Computed values

Crystal; Symmetry; Case; Functional; Remark; Surface energy [J/m²]; experiment
ordered PtGe₀.₅Si₀.₅; P2₁/m; (010) surface, 7.3 Å thick film; DFT-LDA; doubtful: it includes the strain energy of another functional's geometry; 1.6; -
Ga₅Sb₄Bi; R3m; (112̄0) surface, 8.9 Å thick film; DFT (PBE); -; 0.4; -
YSn₃; Pm3̄m; (111) surface, 5.3 Å thick film; DFT-LDA; -; 0.7; -
NbPt2Al3; Pmc21; (110) surface, 3.7 Å film; DFT (PBE); -; 1.6; -
rutile-type silica; -; (001) surface, 5.4 Å thick film; DFT-LDA; -; 2.1; SiO2 (phase not stated): mean surface energy 0.307 J/m² (silica)
gadolinium nitride; Fm3̄m; (001) surface, 9.8 Å thick film; DFT-LDA; -; 1.1; -
ordered Ta₀.₅Nb₀.₅N; P6̄m2; (112̄0) surface, 5.9 Å thick film; DFT (PBE); doubtful: it includes the strain energy of another functional's geometry; 2.6; -
Pb₃Sn₂Se₂Te₃; Imm2; (010) surface, 6.3 Å thick film; DFT (PBEsol); -; 0.2; -
NiCu₂Al; P3m1; (112̄0) surface, 6.7 Å thick film; DFT (PBE); -; 1.4; -
HfNbO₄; I4̄m2; (100) surface, 7.9 Å thick film; DFT (PBEsol); -; 0.9; -
rock-salt lead selenide; Fm3̄m; (110) surface, 6.4 Å thick film; DFT-LDA; -; 0.7; -
CsVAs2Te7; C2; (100) surface, 15.9 Å film; DFT (PBE); -; 0.2; -
Pb₂SnSeTe₂; P3̄m1; (101̄0) surface, 7.8 Å thick film; DFT-LDA; -; 0.5; -
PtTe2; P-3m1; (10-10) surface, 14.0 Å film; PET-MAD-S 1.6 (machine-learned potential); -; 0.6; -
CrF2; P21/c; (010) surface, 11.6 Å film; PBEsol+U; doubtful: it includes the strain energy of another functional's geometry; 1.0; -
C14 HfAl2; P63/mmc; (10-10) surface, 13.6 Å film; MACE-MPA-0 (machine-learned potential); -; 1.7; -